low-density amorphous structure of InGaZnO<sub>4</sub> at 4.75 grams per cubic centimetre, O atom (bonded to 2 In and 1 Zn at 1.89 to 2.09 Å), defect-free, quenched sample 3 / LAK on r²SCAN geometries (remark: such values missed their lab check; a learned potential made the glass) / nuclear quadrupole coupling constant C_Q of ¹⁷O 4.66 MHz